Crystal; Space group; Theory; Result
LaRhZn; Pnma, No. 62; DFT-r2SCAN; g(EF) 0.52 per eV per atom
AlTa2O6; P42/mnm; DFT-r2SCAN; magnetic moment per atom 0.0 Bohr magnetons per atom